Computed values

Task: estimate the rev-vdW-DF2 result for adsorbed IrCl(CO)3 on Ir(111) with preadsorbed B at 21.3 atoms/nm² (1.03 nm² cell) (remark: the surface itself rearranges; an adsorbed state may be short-lived; the search may have missed a lower arrangement of the layer).
Answer: shortest bond from adsorbate Ir to surface B 2.19 Å, shortest bond from adsorbate C to surface B 1.55 Å, shortest bond from adsorbate O to surface B 1.45 Å, longest Ir-C bond length within the adsorbate 2.03 Å, longest C-O bond length within the adsorbate 1.32 Å and Ir-Cl bond length within the adsorbate 2.48 Å